{"formula": "orthorhombic MnSn2NbO8", "sg": "Cmmm", "case": "(0 1 0)-oriented surface, terminated by 2 O, with MnSn2NbO4 beneath", "xc": "r2SCAN+U", "empty surface states below conduction bottom [eV]": 0.30, "tensile surface stress averaged over directions [N/m]": 2.3}
{"formula": "monoclinic TeSeO4", "sg": "Cc", "case": "(1 5 0)-oriented surface, Se-terminated, with O beneath", "xc": "r²SCAN", "empty surface states below conduction bottom [eV]": 0.12, "tensile surface stress averaged over directions [N/m]": 0.2}
{"formula": "BaCr2(P2O7)2", "sg": "P-1", "case": "(01-1) surface, ending in O (out of CrO) over Cr (out of CrO) and O", "xc": "r2SCAN+U", "empty surface states below conduction bottom [eV]": 1.33, "tensile surface stress averaged over directions [N/m]": 0.6}
{"formula": "hexagonal Al4SiC4", "case": "(11-20)-oriented surface, Al4SiC4-terminated, with Al4SiC4 beneath", "xc": "r²SCAN", "empty surface states below conduction bottom [eV]": 0.19, "tensile surface stress averaged over directions [N/m]": 1.2}
{"formula": "rhombohedral Cu3NbSeS3", "sg": "R3m", "case": "(11-20)-oriented surface, terminated by half a layer of Cu2S2, with CuNbSeS beneath", "xc": "r²SCAN", "empty surface states below conduction bottom [eV]": 0.16, "tensile surface stress averaged over directions [N/m]": 0.0}
{"formula": "tetragonal VSiO(PO4)2", "sg": "P4/ncc", "case": "(1 0 0)-oriented surface, terminated by half a layer of O, with P, half a layer of O, O, O, VSiO, O, O, 2 O, P, P, 2 O and O beneath", "xc": "r2SCAN+U", "empty surface states below conduction bottom [eV]": 0.39, "tensile surface stress averaged over directions [N/m]": 0.4}
{"formula": "Mn3(BO3)2", "sg": "Pnnm", "case": "(001) surface, ending in Mn over 2 O", "xc": "r2SCAN+U", "empty surface states below conduction bottom [eV]": 0.45, "tensile surface stress averaged over directions [N/m]": -0.1}
{"formula": "orthorhombic La3Ni2O7", "sg": "Cmcm", "case": "(2 0 1)-oriented surface, Ni-terminated, with La and 2 O beneath", "xc": "r²SCAN", "empty surface states below conduction bottom [eV]": 0.16, "tensile surface stress averaged over directions [N/m]": 0.2}
{"formula": "monoclinic GdO2", "sg": "C2/m", "case": "(1 1 0)-oriented surface, O-terminated, with Gd beneath", "xc": "r²SCAN", "empty surface states below conduction bottom [eV]": 2.99, "tensile surface stress averaged over directions [N/m]": 0.9}
{"formula": "triclinic BaCuP2O7", "sg": "P-1", "case": "(0 0 1)-oriented surface, CuPO3-terminated, with O beneath", "xc": "r²SCAN", "empty surface states below conduction bottom [eV]": 0.21, "tensile surface stress averaged over directions [N/m]": -0.1}
{"formula": "monoclinic Ca2VN3", "sg": "C2/c", "case": "(0 1 0)-oriented surface, terminated by 2 Ca, with 2 N beneath", "xc": "r²SCAN", "empty surface states below conduction bottom [eV]": 0.12, "tensile surface stress averaged over directions [N/m]": 1.0}
{"formula": "monoclinic SrFeP2O7", "sg": "P2_1/c", "case": "(0 1 1)-oriented surface, Sr-terminated, with half a layer of O, Fe and O beneath", "xc": "r2SCAN+U", "empty surface states below conduction bottom [eV]": 0.45, "tensile surface stress averaged over directions [N/m]": 0.0}
{"formula": "rhombohedral BaCo2(PO4)2", "sg": "R-3", "case": "(01-15)-oriented surface, O-terminated, with O beneath", "xc": "r2SCAN+U", "empty surface states below conduction bottom [eV]": 0.23, "tensile surface stress averaged over directions [N/m]": 0.8}
{"formula": "orthorhombic BaY2ZnO5", "sg": "Pnma", "case": "(0 1 1)-oriented surface, Zn-terminated, with O beneath", "xc": "r²SCAN", "empty surface states below conduction bottom [eV]": 0.54, "tensile surface stress averaged over directions [N/m]": 1.0}
{"formula": "MoO3", "sg": "Cmcm", "case": "(110) surface, ending in O over Mo", "xc": "r²SCAN", "empty surface states below conduction bottom [eV]": 0.20, "tensile surface stress averaged over directions [N/m]": 2.0}
{"formula": "monoclinic RbMnP2O7", "sg": "P2_1/c", "case": "(1 1 0)-oriented surface, O-terminated, with half a layer of Rb2O2 and Rb beneath", "xc": "r2SCAN+U", "empty surface states below conduction bottom [eV]": 0.58, "tensile surface stress averaged over directions [N/m]": 1.7}
{"formula": "triclinic SrCo2(PO4)2", "sg": "P-1", "case": "(0 0 1)-oriented surface, Co-terminated, with O beneath", "xc": "r2SCAN+U", "empty surface states below conduction bottom [eV]": 0.40, "tensile surface stress averaged over directions [N/m]": 2.2}
{"formula": "triclinic Te3SeO8", "sg": "P-1", "case": "(1 0 0)-oriented surface, O-terminated, with O, half a layer of Te and SeO beneath", "xc": "r2SCAN+rVV10", "empty surface states below conduction bottom [eV]": 0.26, "tensile surface stress averaged over directions [N/m]": 0.0}
{"formula": "monoclinic SrCrP2O7", "sg": "P2_1/c", "case": "(0 0 1)-oriented surface, O-terminated, with Sr beneath", "xc": "r2SCAN+U", "empty surface states below conduction bottom [eV]": 0.27, "tensile surface stress averaged over directions [N/m]": -0.2}
{"formula": "monoclinic Pb2As3O6Br", "sg": "P2_1/m", "case": "(1 0 2)-oriented surface, Pb-terminated, with O beneath", "xc": "r²SCAN", "empty surface states below conduction bottom [eV]": 1.49, "tensile surface stress averaged over directions [N/m]": 0.2}
{"formula": "triclinic Gd2Zn(SO4)2(TeO3)2", "sg": "P-1", "case": "(0 0 1)-oriented surface, terminated by half a layer of Zn, with O beneath", "xc": "r²SCAN", "empty surface states below conduction bottom [eV]": 0.49, "tensile surface stress averaged over directions [N/m]": -0.1}
{"formula": "monoclinic LiCaGaN2", "sg": "P2_1/c", "case": "(1 0 2)-oriented surface, LiGa-terminated, with N beneath", "xc": "r²SCAN", "empty surface states below conduction bottom [eV]": 0.78, "tensile surface stress averaged over directions [N/m]": 1.5}
{"formula": "monoclinic LaV(PO4)2", "sg": "C2", "case": "(1 0 0)-oriented surface, O-terminated, with O beneath", "xc": "r2SCAN+U", "empty surface states below conduction bottom [eV]": 0.16, "tensile surface stress averaged over directions [N/m]": 1.5}
{"formula": "rhombohedral Ba2BiSbO6", "case": "(10-11)-oriented surface, terminated by half a layer of Bi, with O beneath", "xc": "r²SCAN", "empty surface states below conduction bottom [eV]": 0.22, "tensile surface stress averaged over directions [N/m]": 1.0}
{"formula": "monoclinic Mg4NiO5", "sg": "C2/m", "case": "(2 0 1)-oriented surface, terminated by half a layer of Ni, with O beneath", "xc": "r2SCAN+U", "empty surface states below conduction bottom [eV]": 1.11, "tensile surface stress averaged over directions [N/m]": 1.6}
{"formula": "wurtzite AlP", "case": "(10-10)-oriented surface, AlP-terminated, with AlP beneath", "xc": "r²SCAN", "empty surface states below conduction bottom [eV]": 0.15, "tensile surface stress averaged over directions [N/m]": 0.5}
{"formula": "cubic PdF2", "sg": "Pa-3", "case": "(1 0 0)-oriented surface, F-terminated, with Pd beneath", "xc": "r²SCAN", "empty surface states below conduction bottom [eV]": 0.88, "tensile surface stress averaged over directions [N/m]": 1.7}
{"formula": "scottyite (BaCu2Si2O7)", "case": "(0 1 1)-oriented surface, O-terminated, with O and Si beneath", "xc": "r²SCAN", "empty surface states below conduction bottom [eV]": 0.66, "tensile surface stress averaged over directions [N/m]": 0.8}
{"formula": "MnSnGeO6", "sg": "P42nm", "case": "(110) surface, ending in 2 O over O", "xc": "r2SCAN+U", "empty surface states below conduction bottom [eV]": 0.79, "tensile surface stress averaged over directions [N/m]": 1.1}
{"formula": "orthorhombic Ti3Sn2O10", "sg": "Cmm2", "case": "(0 1 0)-oriented surface, terminated by 5 O, with Ti6Sn4O10 beneath", "xc": "r²SCAN", "empty surface states below conduction bottom [eV]": 0.25, "tensile surface stress averaged over directions [N/m]": 1.1}
{"formula": "monoclinic CuZn3O(PO4)2", "sg": "C2/m", "case": "(1 1 0)-oriented surface, O-terminated, with O beneath", "xc": "r²SCAN", "empty surface states below conduction bottom [eV]": 0.64, "tensile surface stress averaged over directions [N/m]": 0.6}
{"formula": "hexagonal Sr5As3H", "sg": "P6_3/mcm", "case": "(10-10)-oriented surface, As-terminated, with Sr beneath", "xc": "r2SCAN+rVV10", "empty surface states below conduction bottom [eV]": 0.51, "tensile surface stress averaged over directions [N/m]": 0.0}